Simulation summary

compound, case, theory, remark, reaction threshold energy from thermochemistry at 0 K [eV]
gas-phase ion-pair formation e⁻ + EtCpH → EtCp⁺ + H⁻ + e⁻, parent molecule: 1-ethylcyclopentadiene, r²SCAN-D4//ωB97X-D3(BJ), not checked against measurements; a ground state's spin is unsure, 10.28
gas-phase dissociative ionization e⁻ + GaMe(SMe) → GaMe⁺ + SMe + 2 e⁻, -, B2GP-PLYP-D3(BJ)//ωB97X-D3(BJ), not checked against measurements, 9.61
gas-phase dissociative ionization e⁻ + LaMe2(OH) → LaMe(OH) + CH3⁺ + 2 e⁻, -, ωB97M-V//ωB97X-D3(BJ), not checked against measurements, 12.44
gas-phase dissociative ionization e⁻ + GeMe3(NHMe) → GeMe3 + NHMe⁺ (rearranged) + 2 e⁻, -, B2GP-PLYP-D3(BJ)//ωB97X-D3(BJ), not checked against measurements, 9.46
the gas-phase dissociative electron attachment e⁻ + HfCl3(NMe2) → HfCl2(NMe2) + Cl⁻, -, PBE0-D3(BJ)//ωB97X-D3(BJ), not checked against measurements, 1.72
gas-phase dissociative ionization e⁻ + AlHMe → AlH + CH3⁺ + 2 e⁻, -, PBE0-D3(BJ)//ωB97X-D3(BJ), not checked against measurements, 12.06
"dissociative electron ionisation of an isolated SbOF3 molecule giving neutral SbOF2, F⁺ and 2 outgoing electrons", -, r²SCAN-D4//ωB97X-D3(BJ), not checked against measurements, 21.17
gas-phase dissociative ionization e⁻ + Ir(C5Me5)(CO)2 → Ir(CO)2 + C5Me5⁺ + 2 e⁻, -, ωB97M-V//ωB97X-D3(BJ), not checked against measurements, 10.91
gas-phase ion-pair formation e⁻ + tBuBr → CH3CBrCH3⁺ + CH3⁻ + e⁻, parent molecule: tert-butyl bromide, PBE0-D3(BJ)//ωB97X-D3(BJ), not checked against measurements, 10.83
the gas-phase dissociative electron attachment e⁻ + Ti(OMe)3(SMe) → Ti(OMe)3 + SMe⁻, -, ωB97M-V//ωB97X-D3(BJ), not checked against measurements, 0.91
dissociative ionization of gaseous H3PO3 by electron impact to give HOPHO + OH⁺ + 2 e⁻, parent molecule: phosphonic acid, B2GP-PLYP-D3(BJ)//ωB97X-D3(BJ), not checked against measurements, 17.93
gas-phase ion-pair formation e⁻ + nPrOH → CH3CH2CH2O⁺ (rearranged) + H⁻ + e⁻, parent molecule: 1-propanol, ωB97M-V//ωB97X-D3(BJ), not checked against measurements, 9.66
neutral Cl loss channel in DEA to gaseous GeCl2(OH2) leaving GeCl(OH2)⁻ as a loosely bound complex, -, ωB97M-V//ωB97X-D3(BJ), not checked against measurements, 2.99
gas-phase DEA channel TiCl(OH)3 + e⁻ → TiCl(OH)2⁻ + OH, -, PBE0-D3(BJ)//ωB97X-D3(BJ), not checked against measurements; a ground state's spin is unsure, 3.67
gas-phase dissociative ionization e⁻ + SnMe3(OPh) → SnMe3 + OPh⁺ + 2 e⁻, -, r²SCAN-D4//ωB97X-D3(BJ), not checked against measurements, 11.52
the gas-phase dissociative ionization e⁻ + GeH2I → GeH2⁺ (as loosely held pieces) + I + 2 e⁻, -, B2GP-PLYP-D3(BJ)//ωB97X-D3(BJ), not checked against measurements, 10.63
NiPr2⁻ formation from AlH2(NiPr2) by gas-phase DEA with loss of neutral AlH2, -, PBE0-D3(BJ)//ωB97X-D3(BJ), not checked against measurements, 3.13
gas-phase dissociative ionization e⁻ + 1-C6H12 → CH2CHCH2CH2 + C2H5⁺ + 2 e⁻, parent molecule: 1-hexene, CCSD(T)//ωB97X-D3(BJ), -, 11.84
gas-phase ion-pair formation e⁻ + P(OEt) → P⁻ + OEt⁺ (rearranged) + e⁻, -, PBE0-D3(BJ)//ωB97X-D3(BJ), not checked against measurements, 8.85
the gas-phase ion-pair formation e⁻ + CoCl2 → CoCl⁺ + Cl⁻ + e⁻, -, PBE0-D3(BJ)//ωB97X-D3(BJ), not checked against measurements, 9.32
dipolar dissociation (DD) channel e⁻ + GeCl(NH2)3 → Cl⁻ + [Ge(NH2)3]⁺ + e⁻ (gas phase), -, r²SCAN-D4//ωB97X-D3(BJ), not checked against measurements, 6.78
the gas-phase dissociative ionization e⁻ + RuCp → Ru⁺ + Cp + 2 e⁻, -, r²SCAN-D4//ωB97X-D3(BJ), not checked against measurements; an atom's spin-orbit lowering may be too small, 10.63
the gas-phase dissociative electron attachment e⁻ + C7F8 → C7F7⁻ (SMILES F[C](F)c1c(F)c(F)c(F)c(F)c1F) + F, parent molecule: octafluorotoluene, r²SCAN-D4//ωB97X-D3(BJ), not checked against measurements, 3.29
"dissociative attachment of a free electron to HfH2Cl2 (gas phase, products HfHCl2⁻ and H)", -, ωB97M-V//ωB97X-D3(BJ), not checked against measurements, 2.28
dipolar dissociation (DD) channel e⁻ + WCl2Br2 → Cl⁻ + [WClBr2]⁺ + e⁻ (gas phase), -, PBE0-D3(BJ)//ωB97X-D3(BJ), not checked against measurements; a ground state's spin is unsure, 8.40
the gas-phase dissociative electron attachment e⁻ + n-Si4H10 → SiH3SiH2SiH2⁻ + SiH3, parent molecule: tetrasilane, CCSD(T)//ωB97X-D3(BJ), not checked against measurements, 1.17
BI⁺ + O + 2e⁻ channel in electron ionization of gaseous BOI, -, PBE0-D3(BJ)//ωB97X-D3(BJ), not checked against measurements, 17.55
OH⁻ formation from BF2(OH) by gas-phase DEA with loss of neutral BF2, -, CCSD(T)//ωB97X-D3(BJ), not checked against measurements, 4.67
dissociative ionization of gaseous NH2OH by electron impact to give NH2 + OH⁺ + 2 e⁻, parent molecule: hydroxylamine, r²SCAN-D4//ωB97X-D3(BJ), -, 15.43
"e + SI → S+ + I- + e (ion-pair production, gas phase)", -, ωB97M-V//ωB97X-D3(BJ), not checked against measurements, 9.62
dipolar dissociation (DD) channel e⁻ + CHFClBr → H⁻ + [CFClBr]⁺ + e⁻ (gas phase), -, ωB97M-V//ωB97X-D3(BJ), not checked against measurements, 11.36
"dissociative electron ionisation of an isolated PtI4 molecule giving neutral PtI3, I⁺ and 2 outgoing electrons", -, ωB97M-V//ωB97X-D3(BJ), "not checked against measurements; includes a large, rough spin-orbit shift", 11.27